- ScInN2 (space group Pm): r2SCAN mass density 5.82 g/cm^3, ΔE vs. competing phases 94 meV per atom, atomization energy per atom 5.05 eV/atom, DOS(E<sub>F</sub>) 0.01 per eV per atom
- YZrSbO<sub>6</sub> (space group P2<sub>1</sub>/c), non-spin-polarized: r2SCAN mass density 5.86 g/cm^3, atomization energy per atom 6.23 eV/atom
- nickel tungstate (NiWO<sub>4</sub>) (space group I4<sub>1</sub>md): r²SCAN+U mass density 7.82 g/cm^3
- ZnNiRhO<sub>4</sub> (space group Imma): r²SCAN+U mass density 6.50 g/cm^3, ΔE vs. competing phases 6 meV per atom, DOS(E<sub>F</sub>) 0.37 per eV per atom
- VPt<sub>2</sub>Al<sub>3</sub> (space group P4/mmm): r2SCAN mass density 10.01 g/cm^3, ΔE vs. competing phases 184 meV per atom, atomization energy per atom 5.22 eV/atom, DOS(E<sub>F</sub>) 0.31 per eV per atom
- BiGaTiS<sub>5</sub> (space group C2/m): r²SCAN+rVV10 mass density 4.40 g/cm^3, ΔE vs. competing phases 95 meV per atom, atomization energy per atom 4.10 eV/atom, DOS(E<sub>F</sub>) 0.11 per eV per atom
- Mn2IrO6 (space group P321): r²SCAN+U mass density 7.25 g/cm^3, ΔE vs. competing phases 67 meV per atom, DOS(E<sub>F</sub>) 0.14 per eV per atom
- Te<sub>2</sub>Se<sub>4</sub> (space group C2/m): r²SCAN+rVV10 mass density 5.19 g/cm^3, ΔE vs. competing phases 42 meV per atom, atomization energy per atom 2.61 eV/atom
- MnInO(AsO<sub>4</sub>) (space group C2/c): r²SCAN+U+rVV10 mass density 5.17 g/cm^3, ΔE vs. competing phases 28 meV per atom
- Ga<sub>2</sub>Ge<sub>7</sub> (space group P-43m): r2SCAN mass density 5.23 g/cm^3, ΔE vs. competing phases 184 meV per atom, atomization energy per atom 3.46 eV/atom, DOS(E<sub>F</sub>) 0.13 per eV per atom
- HfZr3N3 (space group Pm-3m): r2SCAN mass density 8.61 g/cm^3, ΔE vs. competing phases 97 meV per atom, atomization energy per atom 7.02 eV/atom, DOS(E<sub>F</sub>) 0.65 per eV per atom
- Fe<sub>3</sub>Si<sub>5</sub> (space group I4/mcm), non-spin-polarized: r2SCAN mass density 5.08 g/cm^3, atomization energy per atom 4.49 eV/atom, DOS(E<sub>F</sub>) 0.018 per eV per atom
- Sc<sub>2</sub>WTe<sub>5</sub> (space group P312): r²SCAN+rVV10 mass density 6.50 g/cm^3, ΔE vs. competing phases 53 meV per atom, atomization energy per atom 4.56 eV/atom, DOS(E<sub>F</sub>) 0.08 per eV per atom
- Sc2Si5Sb3 (space group Cm): r²SCAN+rVV10 mass density 4.08 g/cm^3, ΔE vs. competing phases 442 meV per atom, atomization energy per atom 4.10 eV/atom, DOS(E<sub>F</sub>) 0.39 per eV per atom
- Nb<sub>4</sub>Si (space group C2/m): r2SCAN mass density 7.75 g/cm^3, ΔE vs. competing phases 56 meV per atom, atomization energy per atom 6.42 eV/atom, DOS(E<sub>F</sub>) 0.77 per eV per atom; vs experiment: Nb4Si (hexagonal): density 8.01 g/cm³ (theoretical density)
- CaAgCoF<sub>6</sub> (space group P2<sub>1</sub>/c): r²SCAN+U mass density 4.36 g/cm^3, ΔE vs. competing phases 23 meV per atom
- MnV2O4 (space group I41/a): r²SCAN+U mass density 4.72 g/cm^3, ΔE vs. competing phases -59 meV per atom; vs experiment: MnV2O4 (cubic spinel, Fd-3m): density 4.76 g/cm³ (pycnometry)
- SrNbVO<sub>6</sub> (space group P2<sub>1</sub>/c): r2SCAN mass density 4.31 g/cm^3, ΔE vs. competing phases 17 meV per atom, atomization energy per atom 6.29 eV/atom
- Cr<sub>3</sub>Ir<sub>4</sub>MoO<sub>20</sub> (space group P1): r2SCAN mass density 7.65 g/cm^3, atomization energy per atom 4.94 eV/atom, DOS(E<sub>F</sub>) 0.224 per eV per atom
- magnesium metavanadate (MgV<sub>2</sub>O<sub>6</sub>) (space group Cmce): r²SCAN+rVV10 mass density 3.24 g/cm^3, ΔE vs. competing phases 32 meV per atom, atomization energy per atom 5.86 eV/atom
- Pa<sub>2</sub>CoAl<sub>3</sub> (space group P6<sub>3</sub>/mmc): r2SCAN mass density 9.13 g/cm^3, ΔE vs. competing phases 69 meV per atom, atomization energy per atom 5.04 eV/atom, DOS(E<sub>F</sub>) 0.65 per eV per atom
- Ca3RhBi3 (space group P21/m): r²SCAN+rVV10 mass density 6.79 g/cm^3, ΔE vs. competing phases 62 meV per atom, atomization energy per atom 3.65 eV/atom, DOS(E<sub>F</sub>) 0.39 per eV per atom
- La<sub>2</sub>MnIrN<sub>4</sub> (space group P3<sub>1</sub>21): r2SCAN mass density 8.37 g/cm^3, ΔE vs. competing phases 48 meV per atom, atomization energy per atom 5.64 eV/atom, DOS(E<sub>F</sub>) 0.21 per eV per atom
- Cr<sub>3</sub>S<sub>4</sub> (space group I4<sub>1</sub>/amd): r²SCAN+U mass density 3.74 g/cm^3, ΔE vs. competing phases 6 meV per atom, DOS(E<sub>F</sub>) 0.03 per eV per atom; vs experiment: Cr3S4 (C2/m): density 4.16 g/cm³